Computed values

## Mg3Si2 (P43212)
DFT-r2SCAN results
computed band gap: 0.0 eV

## Bi3InTe6 (Cmc21), (010) surface, 7.6 Å film
SCAN+rVV10 results
ionization energy: 5.3 eV

## Ba3SrNb2O9 (P-3m1), Sc substituting for Ba (12-fold site), 1 in 9
DFT (LDA) results
remark: doubtful: the moment doesn't fit the electron count, so bands are partly filled on this k-mesh
computed widest gap near the Fermi level: 2.714 eV
computed gap between filled and empty levels: 0.000 eV

## LaBaSi₂ (Cmcm)
PBEsol+D3(BJ) results
remark: doubtful: it includes the strain energy of another functional's geometry
formation energy: -0.7 eV/atom

## NaTePO5 (P-1)
DFT-HSE06 results
volume: 14 Å³/atom

## CoPdZn6 (P4/mmm), neutral Co vacancy, 32-atom cell
DFT-r2SCAN results
mean outward shift of the defect site's first shell of neighbours: 0.023 Å
largest shift of a host atom: 0.103 Å

## CaUO₄ (R-3m), neutral Fᵢ, simulation box of 24 atoms
DFT-PBEsol results
largest shift of a host atom: 0.211 Å

## In₃Bi₂SbTe₉ (Cm), two-dimensional (2D) nanosheet, layer count 1
HSE06+D3 results
cleavage energy: 0.2 J/m2